Simulation summary

crystal & symmetry & system & functional & remark & isotropic part of the ²⁹Si hyperfine tensor [MHz] & ²⁹Si anisotropic hyperfine parameter b (with A∥ = a + 2b) [MHz] \\
\hline
diamond cubic Si & Fd-3m, cubic & Pd(Si) defect, charge +1, spin 1/2, about C3v symmetry, nucleus: Si with 4 Si at 2.34 to 2.35 Å, 2.34 Å from the atom with the most spin, mean of 3 alike & HSE & the isotropic part lacks core polarization & 4.08 & -1.63 \\